With PBE, we obtain for Ta2Nb2CN3 (space group P3m1) a density of states within about 0.4 eV of the Fermi level of 0.335 states/eV per atom.

With PBEsol, we obtain for Ta2SiGe (space group Pmm2) a density of states within about 0.4 eV of the Fermi level of 0.383 states/eV per atom.